First-principles data

r2SCAN predicts that tetragonal TaP [I4$_{1}$md] ([100] axis strained uniaxially by -2.4%) has an energy relative to the unstrained cell of 8.033 meV/atom and a uniaxial stress, positive in tension of -6.821 GPa. GFN1-xTB (tight binding) predicts that tetragonal ordered In$_{0.75}$Ga$_{0.25}$P [P$\bar{4}$m2] (-1.6% (001) biaxial strain) has an energy relative to the unstrained cell of 3.491 meV/atom and a mean in-plane stress, positive in tension of -1.394 GPa. r2SCAN gives tetragonal BaCaTi$_{2}$O$_{6}$ [P4/mmm] ([110] axis strained uniaxially by -0.8%) an energy relative to the unstrained cell of 0.816 meV/atom and a uniaxial stress, positive in tension of -2.420 GPa. RPBE gives gamma-AlH$_{3}$ ([100] axis strained uniaxially by -1%) an energy relative to the unstrained cell of 0.468 meV/atom and a uniaxial stress, positive in tension of -0.799 GPa. PET-OMat-S (machine-learned potential) predicts that Cs2PtC2 [P-3m1] (+3% uniaxial strain along [0001]) has an energy relative to the unstrained cell of 20.81 meV/atom and a uniaxial stress, positive in tension of 6.951 GPa. PBEsol gives tetragonal perovskite PbTiO$_{3}$ (+2.4% (001) biaxial strain) an energy relative to the unstrained cell of 8.019 meV/atom. PBE+D3(BJ) predicts that trigonal Bi$_{5}$AsSe$_{3}$Te$_{3}$ [P3m1] (+3% (0001) biaxial strain) has an energy relative to the unstrained cell of 11.49 meV/atom and a mean in-plane stress, positive in tension of 2.068 GPa. PET-OMAD-S (machine-learned potential) gives tetragonal Cr$_{5}$B$_{3}$ [I4/mcm] (uniaxial strain ∥ [001]: -3.6%, transverse dimensions constant) an energy relative to the unstrained cell of 18.79 meV/atom and a uniaxial stress, positive in tension of -19.71 GPa.